Simulation summary

- yttrium oxytungstate in P42/mnm, Y-site Sr (SrY), on 1 of 8 sublattice sites: PBEsol (remark: doubtful) substitution energy 4.14 eV
- HgKSe, film, in (001) orientation,, about 7 Å thick, orientation given in the ordered crystal's axes, with cesium in place of the outermost potassium: optB88-vdW ionization energy 2.33 eV